Formula & Symmetry & Case & Functional & Shortest N–Se bond length, q = +1 [Å] & Shortest N–Se bond length, q = 0 [Å] & Shortest N–Ge bond length, q = -1 [Å] \\
\hline
cristobalite-like GeSe$_{2}$ & I-42d & interstitial N & hybrid DFT (HSE06) & 1.82 & 1.80 & 1.87 \\